Rh (Fm-3m), interstitial O paired with F sitting off-centre in the Rh vacancy, 108-site supercell, F–O distance 2.81 Å, no shared host neighbors, F coordinated by 3 Rh and O by 4 Rh by RPBE on rescaled r2SCAN geometries (remark: not checked against measurements; may include binding to the vacancy beside F; the interaction reaches far, so further shells and periodic images may matter) => E_b (positive if bound) 0.339 eV
Ru (P6_3/mmc), Cu_Ru–S_Ru defect pair, supercell of 96 sites, pair distance 2.86 Å, ideal sites 2.71 Å apart, 3 shared host neighbours by DFT (r2SCAN) (remark: this method missed its lab check on indium's pairs in Cu and Ag) => E_b (positive if bound) 0.316 eV
NiSi (Pnma), Pt-C complex (substitutional Pt and off-center substitutional C on two Ni sites), MnP-type lattice, 96-site supercell, 3.37 Å apart on sites 2.69 Å apart, with 1 host neighbour(s) in common, C next to 4 Si and 1 Ni by DFT (r2SCAN) (remark: not checked against measurements; may include binding to the vacancy beside C; the interaction reaches far, so further shells and periodic images may matter) => E_b (positive if bound) -0.092 eV
CuAl2 (I4/mcm), substitutional-interstitial Mn-N pair (Mn on the Cu site), θ phase, supercell of 96 sites, pair separation 3.87 Å, 1 common host neighbour, N coordinated by 4 Al by RPBE on rescaled r2SCAN geometries (remark: not checked against measurements; the functionals find different magnetic states; may not be converged with the k-mesh) => E_b (positive if bound) 0.040 eV
single V atom on free-standing ML 1H-MoSe2 with a pair of nearest-neighbour vacant Se columns by HSE06+rVV10 on r2SCAN+rVV10 geometries (remark: the same calculation in r2SCAN+rVV10 missed its lab check) => E_b at the lowest-energy site, relative to the free atom (positive = bound) 4.59 eV, E_TS (through-sheet penetration, free atom = 0) -3.71 eV, energy of the lowest-energy site referenced to the adatom on the pristine sheet -2.99 eV, energy difference between the penetration transition state and an adatom on the pristine sheet, positive if the transition state is higher -2.10 eV
one V atom on suspended single-layer 1H-MoTe2 with two vertically aligned Te vacancies, one per face by r2SCAN+rVV10 (remark: this method missed its lab check) => E_b at the lowest-energy site, relative to the free atom (positive = bound) 3.96 eV, E_TS (through-sheet penetration, free atom = 0) -3.18 eV, energy relative to bulk V at its deepest site 0.95 eV, transition-state energy of through-layer migration, bulk vanadium as reference 1.74 eV, energy of the lowest-energy site referenced to the adatom on the pristine sheet -2.11 eV, energy difference between the penetration transition state and an adatom on the pristine sheet, positive if the transition state is higher -1.33 eV
one Sc atom on free-standing pristine monolayer GaSe by r2SCAN+rVV10 (remark: this method missed its lab check; may not be converged; a lower state that displaces an atom of the sheet isn't counted) => E_b at the lowest-energy site, relative to the free atom (positive = bound) 2.48 eV, energy relative to bulk Sc at its deepest site 1.71 eV
Mo (Im-3m), Cu-Cl pair (Cu on Mo's site and Cl on Mo's site), 108-site supercell, 2.60 Å apart, on lattice sites 2.73 Å apart, sharing 1 host neighbour by RPBE on rescaled r2SCAN geometries (remark: the same calculation in r2SCAN missed its lab check on indium's pairs in Cu and Ag) => E_b (positive if bound) 0.182 eV
one Sc adatom on free-standing monolayer h-BN with a four-atom hole (one N and its three neighbours) whose 6 rim atoms are replaced by O by HSE06+rVV10 on r2SCAN+rVV10 geometries (remark: the same calculation in r2SCAN+rVV10 missed its lab check) => E_b at the lowest-energy site, relative to the free atom (positive = bound) 1.14 eV, E_TS (through-sheet penetration, free atom = 0) -1.01 eV, energy of the lowest-energy site referenced to the adatom on the pristine sheet -0.86 eV, energy difference between the penetration transition state and an adatom on the pristine sheet, positive if the transition state is higher -0.73 eV
single Nb atom on free-standing ML 1H-MoSe2 with a pair of nearest-neighbour vacant Se columns by RPBE on r2SCAN+rVV10 geometries (remark: the same calculation in r2SCAN+rVV10 missed its lab check; at its deepest site the atom has taken the place of one Mo, which it pushed off) => E_b at the lowest-energy site, relative to the free atom (positive = bound) 5.86 eV, energy of the lowest-energy site referenced to the adatom on the pristine sheet -4.16 eV
one V atom on free-standing monolayer 1H-WSe2 with O in place of one Se of the upper face by rev-vdW-DF2 on r2SCAN+rVV10 geometries (remark: the same calculation in r2SCAN+rVV10 missed its lab check; a lower state that displaces an atom of the sheet isn't counted) => E_b at the lowest-energy site, relative to the free atom (positive = bound) 2.34 eV, energy of the lowest-energy site referenced to the adatom on the pristine sheet -0.58 eV
one Cl atom on free-standing graphene with a divacancy whose 4 rim atoms each carry one H by r2SCAN+rVV10 (remark: barely checked against measurements) => E_b (most stable site, vs. free atom, positive when bound) 1.35 eV, energy relative to ½ Cl2, at its deepest site -0.06 eV, deepest-site energy referenced to an adatom on the defect-free sheet -0.47 eV
one Cs atom on suspended single-layer 1H-MoSe2 containing one Mo vacancy by r2SCAN+rVV10 (remark: this method missed its lab check) => E_b at the lowest-energy site, relative to the free atom (positive = bound) 3.24 eV, E_TS (through-sheet penetration, free atom = 0) 1.55 eV, energy relative to bulk Cs at its deepest site -2.47 eV, transition-state energy of through-layer migration, bulk cesium as reference 2.33 eV, energy of the lowest-energy site referenced to the adatom on the pristine sheet -1.41 eV, energy difference between the penetration transition state and an adatom on the pristine sheet, positive if the transition state is higher 3.38 eV
one titanium atom on an unsupported, defect-free monolayer of 1H-MoTe2 by RPBE on r2SCAN+rVV10 geometries (remark: the same calculation in r2SCAN+rVV10 missed its lab check; at its deepest site the atom has taken the place of one Mo, which it pushed off) => E_b at the lowest-energy site, relative to the free atom (positive = bound) 3.98 eV
one Ca atom on free-standing monolayer 1T-HfSe2 with two Se vacancies, one in each face and as close as they can be by RPBE on r2SCAN+rVV10 geometries (remark: the same calculation in r2SCAN+rVV10 missed its lab check; the empty opening is metastable) => E_b at the lowest-energy site, relative to the free atom (positive = bound) 2.40 eV, energy of the lowest-energy site referenced to the adatom on the pristine sheet 0.35 eV
RuAl (Pm-3m), C-N pair (interstitial C and interstitial N), CsCl type structure, 108-site supercell, 2.38 Å apart, sharing 1 host neighbour, C beside 2 Al and 4 Ru, N beside 2 Al and 2 Ru by RPBE on rescaled r2SCAN geometries (remark: not checked against measurements) => E_b (positive if bound) -0.813 eV